Simulation summary

crystal & functional & remark & electron barrier [eV] & hole barrier [eV] \\
\hline
YAg (111)/SmSI (0001) & r²SCAN+rVV10 with HSE06 band edges & this method failed a lab check: a barrier's change between two metals on one substrate; 4f levels left out & 0.33 & 2.85 \\